DFT results

Crystal; Symmetry; Method; Result
YCu6O8; Fm-3m; DFT (r2SCAN); "Im ε_inter at ħω = 0.5 eV 12; Im ε_inter at ħω = 0.75 eV 7.5; Im ε_inter at ħω = 1 eV 8.7; Im ε_inter at ħω = 1.25 eV 7.7; Im ε_inter at ħω = 1.5 eV 5.9; Im ε_inter at ħω = 2 eV 4.7"
tetragonal Na3Tl5; I4/mmm; DFT (r2SCAN); "intensity reflection coefficient at 450 nm 76 %; intensity reflection coefficient at 550 nm 87 %; intensity reflection coefficient at 633 nm 87 %; intensity reflection coefficient at 650 nm 87 %"